DFT results

When a neutral I vacancy in CuFeBr<sub>2</sub>I<sub>2</sub> (C2) (calculated in a cell of 30 atoms) is calculated with GGA-PBEsol (remark: not the ground state), the net spin moment of the cell is 24 μB and the largest spin moment on one atom is 3.496 μB.